Computed values

ordered Cd0.2Zn0.8S in I-4m2, No. 119, biaxially strained by +3% in the (110) plane / PET-MAD-S 1.6 (machine-learned potential) / strain energy per atom: 9.203 meV atom⁻¹ / mean in-plane stress σ∥ (positive = tensile): 2.245 GPa
NaLiSiH6 in F-43m, No. 216, uniaxial [111] strain of +1%, laterally clamped / PBEsol+D3(BJ) / strain energy per atom: -0.155 meV atom⁻¹ / σ_uniaxial (tensile > 0): 0.665 GPa